DFT results

Within hybrid DFT (HSE06), Y_Zr-Cl_O in monoclinic zirconium(IV) oxide (charge -1, spin 1/2, on the O site with 3 Zr at a mean 2.09 Å, about C1 symmetry, nucleus: Zr with 7 O at 2.06 to 2.29 Å, 3.11 Å from the atom with the most spin) is found to have a net spin on the atom (in its Voronoi cell) of 0.178 electrons, a net s spin on the atom (in its PAW sphere) of 0.013 electrons, a net p spin on the atom (in its PAW sphere) of 0.001 electrons, a net d spin on the atom (in its PAW sphere) of 0.123 electrons and a net f spin on the atom (in its PAW sphere) of 0.001 electrons. Within transition-state theory on HSE06-D3(BJ)//r2SCAN+rVV10, the etch step *Ga + *OH + HCl(g) → *Ga-Cl + H2O(g) (HCl turning OH into H2O; once the site has reacted with 1 HCl) on bare (010) surface of β-Ga2O3 (1.37 nm² cell) (remark: not checked against measurements; a barrierless path may exist; the products lie above the transition state; the surface is metastable, as it has a lower form) is found to have a log10 of the rate of crossing the barrier in s⁻¹ (from the gas at 1 Torr, per free site, 25 °C) of 4.0, a log10 of the rate of crossing the barrier in s⁻¹ (from the gas at 1 Torr, per free site, 250 °C) of 3.4, a log10 of the rate of crossing the barrier in s⁻¹ (from the gas at 1 Torr, per free site, 600 °C) of 3.1, a log10 of the rate constant of crossing the barrier in s⁻¹ (from the adsorbed state, 25 °C) of 8.6, a log10 of the rate constant of crossing the barrier in s⁻¹ (from the adsorbed state, 250 °C) of 9.7 and a log10 of the rate constant of crossing the barrier in s⁻¹ (from the adsorbed state, 600 °C) of 10.3. missing O atom with S added, near the boundary of amorphous HfO2 on amorphous InGaZnO4 (5.7 Å into the amorphous HfO2 from interface 1) was studied in hybrid DFT (HSE06) (remark: one site in one model; the passivant doesn't stay bonded at the defect; its depth differs with its charge; this method missed its lab check), where its isotropic S-33 hyperfine coupling of the atom with the most spin (charge state +5) equals 38.3 MHz. the reactant complex of the gas-phase abstraction Cu(hfac)(vtms) + H → Cu(Si(CH2)(CH3)2(CHCH2))(hfac) + H2 (doublet; hfac: hexafluoroacetylacetonate, vtms: vinyltrimethylsilane, SiC5H12) was studied in PW6B95-D3(BJ)//ωB97X-D3(BJ) (remark: not checked against measurements), where its enthalpy at 298 K relative to the separated reactants equals -53.2 kJ/mol. Within r2SCAN+rVV10, an S vacancy with added 2 H near the interface of amorphous Al2O3 on monolayer MoS2 (1.5 Å into the monolayer MoS2 from interface 1) (remark: one site in one model; not checked against measurements) is found to have a binding energy (positive if bound) relative to 2 free H atoms (charge 0 before and after) of 5.99 eV, a binding energy (positive if bound) relative to 2 free H atoms (Fermi level at the VBM of monolayer MoS2) of 7.54 eV and a binding energy (positive if bound) relative to 2 free H atoms (Fermi level at mid-gap of monolayer MoS2) of 6.14 eV. a 6-atom Fe cluster on the bare GaN(10-10) surface (lowest form found, unreacted with the surface) was studied in rev-vdW-DF2 (remark: the same calculation in r2SCAN+rVV10 missed its lab check; a larger cell may hold a lower, longer shape; rests on an intact structure that is metastable against reacting with the surface; the flat form isn't level), where its energy to split into adsorbed clusters of 4 and 2 atoms equals 1.38 eV. Within optB88-vdW//rev-vdW-DF2, the reaction AlH3(N(CH3)3)* → AlH2(N(CH3)3)* + H* on Mo(110) precovered with 2.9 (CH3)3CN per nm² (1.75 nm² cell) (remark: the same calculation in rev-vdW-DF2 missed its lab check on clean surfaces' barriers; the clean surface's cell may differ in width) is found to have an energy of the transition state less that on the clean surface, both relative to the gas of 0.93 eV. The band of the C-C stretch of CH2 bonded to C and Si (mixed with the C-C stretch of CH3 bonded to C; rock of CH3 bonded to C; one mode per cell) at the reacting site after the step O-H* + Si(nPr)Cl3 → O-Si(nPr)Cl2* + HCl on (101)-oriented alpha-cristobalite SiO2 with 4.9 Q3 Si-OH surface sites per nm² (1.6 nm² cell) was studied in rev-vdW-DF2 (remark: the product may have lower forms), where its mean length of the stretching bonds equals 1.540 Å. the dissociation of adsorbed Si2Cl6 into adsorbed SiCl2SiCl3 and Cl on the F-covered, Si-terminated NbSi2(10-12) surface (13.7 F nm⁻²) (1.53 nm² cell) was studied in r2SCAN+rVV10//rev-vdW-DF2 (remark: the same calculation in rev-vdW-DF2 missed its lab check on clean surfaces' barriers; the surface itself rearranges; may include a further rebuilding of the surface), where its activation barrier from the adsorbed reactant equals 2.26 eV and its energy of the transition state relative to the gas-phase reactant equals 1.66 eV. Within harmonic transition-state theory on RPBE//rev-vdW-DF2, Al(CH2CHCH2)(CH3)2(a) → Al(CH2CHCH2)(CH3)(a) + CH3(a) at the Al-terminated NiAl(100) surface is found to have a log10 of the forward rate constant in s⁻¹ (200 °C) of 8.3, a log10 of the forward rate constant in s⁻¹ (300 °C) of 9.1, a log10 of the forward rate constant in s⁻¹ (400 °C) of 9.6, a log10 of the backward rate constant in s⁻¹ (300 °C, per site at unit coverages) of 3.3 and a log10 of the reaction probability per collision from the gas (300 °C) of 0.0. isolated Pb atom on substrate-free 1T-SnS2 single layer with a cross-layer S vacancy pair on nearest-neighbour top and bottom sites was studied in RPBE on r2SCAN+rVV10 geometries (remark: not checked against measurements), where its barrier to pass through the sheet from its deepest site equals 1.53 eV. N on O's site next to N on O's site in cubic Y2O3 in Ia-3 (charge -1, spin 1/2, about C2 symmetry, nucleus: Y with 5 O at 2.25 to 2.35 Å and 1 N at 2.35 Å, 2.35 Å from the atom with the most spin, mean of 2 alike) was studied in hybrid DFT (HSE06) (remark: this charge is never the stable one; the isotropic part lacks core polarization), where its isotropic ⁸⁹Y hyperfine coupling a equals -28.0 MHz and its axial ⁸⁹Y hyperfine coupling b (A∥ = a + 2b) equals -5.08 MHz. Within DFT (LDA), polar orthorhombic (Pca21) ZrO2 with La on 6.25% of the cation sites and Nb on 6.25% of the cation sites ((001) film at -2% biaxial strain, one quasi-random Zr28La2Nb2O64 cell, uniform polarization reversal with the polar and spacer layers swapping roles) (remark: the same calculation in r2SCAN+rVV10 missed its lab check; real films switch at far lower fields) is found to have an intrinsic coercive field from the path's steepest slope (forward) of 7.4 MV/cm and an intrinsic coercive field from the path's steepest slope (backward) of 7.9 MV/cm. Within rev-vdW-DF2//r2SCAN+rVV10, the etch step (*N)SiF3 + HF(g) → *NH + SiF4(g) (HF breaking the last Si-N back bond, with a neighbouring group of the surface as the proton's relay; once the site has reacted with 2 HF) on β-Si3N4(0001) with 6.0 OH and 6.0 NH per nm² (1.50 nm² cell) (remark: not checked against measurements; a better way to the gas may need less; the surface is metastable, as it has a lower form) is found to have a desorption energy of the gaseous product of 0.33 eV. Within DFT (r2SCAN), Zn migration by the vacancy mechanism in Ag in Fm-3m (path: the lowest for long-range travel, on Ag's site, paired with a vacancy of Ag) (remark: a rival form or path lies close; the same calculation in PBEsol missed its lab check) is found to have a lowest principal value of the saddle's elastic dipole less the ground state's orientation average (positive if it expands the crystal) of -0.2 eV, a middle principal value of the saddle's elastic dipole less the ground state's orientation average (positive if it expands the crystal) of 0.3 eV and a highest principal value of the saddle's elastic dipole less the ground state's orientation average (positive if it expands the crystal) of 4.5 eV. the reaction CoCp2* → Co(Cp)* + (Cp)* on Co/Si-terminated CoSi(100) was studied in harmonic transition-state theory on RPBE//rev-vdW-DF2 (remark: the path may rise further; only an estimate, as no saddle converged), where its log10 of the forward rate constant in s⁻¹ (200 °C) equals -2.9, its log10 of the forward rate constant in s⁻¹ (300 °C) equals -0.1, its log10 of the forward rate constant in s⁻¹ (400 °C) equals 1.9, its log10 of the backward rate constant in s⁻¹ (300 °C, per site at unit coverages) equals -10.2 and its log10 of the reaction probability per collision from the gas (300 °C) equals -16.5.